DFT results

r2SCAN run on CoSi2 [Fm-3m], added Pt atom, having taken the site of one Co, which it pushed off (remark: probably only metastable against splitting into two defects) finished: distance of the Pt defect from the nearest ideal Co lattice position = 0.03 Å